Simulation summary

At the r²SCAN+rVV10 with HSE06 band edges level, Im-3m Nb(110) on P63/mmc MoSe2(0001) (remark: this method failed a lab check: a barrier's change between two metals on one substrate) shows an electron barrier of 0.58 eV and a hole barrier of 0.83 eV. At the r²SCAN with HSE06 band edges level, α-Ga<sub>2</sub>O<sub>3</sub>(0001) with an erbium bismuthide overlayer (remark: this method failed its lab check; 4f levels left out) shows an electron barrier of 0.14 eV and a hole barrier of 4.49 eV. At the r²SCAN with HSE06 band edges level, ScSb on GaSb(110) (remark: this method failed its lab check) shows an electron barrier of 0.39 eV and a hole barrier of 0.14 eV. According to r²SCAN+rVV10 with HSE06 band edges, the P6<sub>3</sub>/mmc zirconium(10-11)/Pnma barium chloride (101) contact (remark: this method failed a lab check: a barrier's change between two metals on one substrate) has an electron barrier of 0.81 eV and a hole barrier of 5.44 eV. According to r²SCAN with HSE06 band edges, GdSi on CdZnTe2(110) (remark: this method failed a lab check: a barrier's change between two contacts on one III–V crystal; this method failed a lab check: a barrier's change between two nitrides or other such compounds on Si or Ge; 4f levels left out) has an electron barrier of 0.19 eV and a hole barrier of 1.29 eV. At the r²SCAN with HSE06 band edges level, diamond(110) with an iron germanide overlayer (remark: this method failed its lab check) shows an electron barrier of 3.97 eV and a hole barrier of 1.33 eV. At the r²SCAN+rVV10 with HSE06 band edges level, Imm2 Cu2GeTe3(101) on C2/m In2Si2O7(010) (remark: this method failed a lab check: a barrier's change between two metals on one substrate) shows an electron barrier of 1.51 eV and a hole barrier of 3.27 eV. According to r²SCAN+rVV10 with HSE06 band edges, the I4/mcm ditantalum boride (101)/P6<sub>3</sub>/m silicon nitride (10-10) contact (remark: this method failed a lab check: a barrier's change between two metals on one substrate) has an electron barrier of 3.05 eV and a hole barrier of 2.74 eV. According to r²SCAN with hybrid band edges, amorphous Sc0.8Er0.2O1.5 on Si (remark: a learned potential made the glass; this method failed its lab check; 4f levels left out) has an electron barrier of 1.636 eV and a hole barrier of 3.205 eV. At the r²SCAN+rVV10 with HSE06 band edges level, the tin(101)/single-layer arsenene contact (remark: this method failed a lab check: a barrier's change between two contacts, against spectra) shows an electron barrier of 0.681 eV and a hole barrier of 1.424 eV. At the r²SCAN with HSE06 band edges level, ScGa2 on CdSe(000-1) (remark: this method failed its lab check) shows an electron barrier of 0.28 eV and a hole barrier of 1.14 eV. At the r²SCAN+rVV10 with HSE06 band edges level, the Pm-3n V<sub>3</sub>Sn(100)/I4/mmm Ca<sub>4</sub>Bi<sub>2</sub>O(001) contact (remark: this method failed a lab check: a barrier's change between two metals on one substrate) shows an electron barrier of 1.43 eV and a hole barrier of -0.51 eV.